Simulation summary

WFeV2 (space group P4/mmm) was studied in RPA@PBEsol (remark: doubtful: it includes the strain energy of another functional's geometry), where its energy of mixing from VW and VFe in the Pm-3m structure equals -5.468 meV/atom.

Within PBEsol+SOC, W3FeV4 (space group Im-3m) (remark: doubtful: it includes the strain energy of another functional's geometry) is found to have an energy of mixing from VW and VFe in the Pm-3m structure of -2.253 meV/atom.